MACE-MPA-0 (machine-learned potential) run on Co₅Ir (space group P4/mmm), biaxially strained by -1.5% in the (001) plane finished: volume per atom = 12 Å³/atom
HSE06+D3(BJ) run on W₃VS₈ (space group P6̄m2) finished: magnetic moment = 0.1 Bohr magnetons per atom